* amorphous Al2O3 on InGaAs2(001): r2SCAN with dielectric-dependent hybrid r2SCAN band edges (remark: a learned potential made the glass; this method failed its lab check) hole barrier 3.82 eV, photoemission threshold 3.54 eV
* rhenium(0001) on tantalum hemicarbide (01−11): r2SCAN+rVV10 work of separation 4.66 J/m², work of adhesion (at most twice the metal's surface energy) 4.66 J/m², contact angle 63 degrees, spacing 2.09 Å
* P-3m1 ZrSe2(0001) on Fm-3m SnTe(100): r2SCAN+rVV10 work of separation 0.41 J/m², shortest distance across 3.31 Å, interface dipole 1.04 eV
* a-ZrO2 with a NbSr overlayer: r2SCAN (remark: a learned potential made the glass) work function of the parted electrode 2.789 eV, unrelaxed work of separation 3.141 J/m²